{"formula": "amorphous InGaO_x (In/Ga = 2/1)", "case": "Ga atom (neighbours O at 1.81, 1.84 and 1.90 Å; H at 1.66 Å; nearest metal In at 3.06 Å; 1.66 Å from the defect) at an O vacancy holding two H (charge +2; as one H on metal and a hydroxyl; the missing O was bonded to 2 In and 2 Ga; nearest metals Ga at 1.9 Å, In at 2.2 Å, In at 2.3 Å, Ga at 3.3 Å and Ga at 3.5 Å)", "xc": "r2SCAN", "remark": "such values missed their lab check; a learned potential made the glass", "⁷¹Ga quadrupole coupling C_Q (eQV_zz/h) [MHz]": -17.3, "asymmetry parameter η of the electric field gradient tensor": 0.42}
{"formula": "amorphous InGaO_x (In/Ga = 1/1)", "case": "Ga atom (bonded to 5 O; 3.96 Å from the defect) at interstitial H (charge -1; as a hydroxyl; nearest metals Ga at 2.4 Å, Ga at 2.6 Å, Ga at 2.6 Å, In at 2.7 Å and In at 3.4 Å)", "xc": "LAK on r2SCAN geometries", "remark": "such values missed their lab check; a learned potential made the glass; metals trap two of the electrons, and in HSE06 such forms are almost never as stable as charge +1", "⁷¹Ga quadrupole coupling C_Q (eQV_zz/h) [MHz]": 15.8}
{"formula": "amorphous Ga2O3", "case": "Ga atom (bonded to 4 O; 3.41 Å from the defect) at an O vacancy (charge 0; the missing O was bonded to 3 Ga; nearest metals Ga at 1.4 Å, Ga at 1.5 Å, Ga at 2.8 Å, Ga at 3.2 Å and Ga at 3.3 Å)", "xc": "LAK on r2SCAN geometries", "remark": "such values missed their lab check; a learned potential made the glass", "⁷¹Ga quadrupole coupling C_Q (eQV_zz/h) [MHz]": 10.7}
{"formula": "amorphous In-Ga-Zn-O (In:Ga:Zn = 1:2:1)", "case": "Ga atom (bonded to 6 O; 3.78 Å from the defect) at interstitial H (charge -1; as H on metal; nearest metals Zn at 1.6 Å, Zn at 1.8 Å, Zn at 2.9 Å, In at 3.3 Å and Ga at 3.5 Å)", "xc": "r2SCAN", "remark": "such values missed their lab check; a learned potential made the glass; usually not the lowest form at this charge; includes a lasting rearrangement of the glass", "⁷¹Ga quadrupole coupling C_Q (eQV_zz/h) [MHz]": -8.9, "asymmetry parameter η of the electric field gradient tensor": 0.63}